Computed values

Task: estimate the r2SCAN meta-GGA result for YPd2Ga (space group Pnma).
Answer: elastic constant (C11) 138 GPa, elastic constant (C12) 113 GPa, elastic constant (C13) 95.2 GPa, elastic constant (C22) 196 GPa, elastic constant (C23) 87.0 GPa and elastic constant (C33) 156 GPa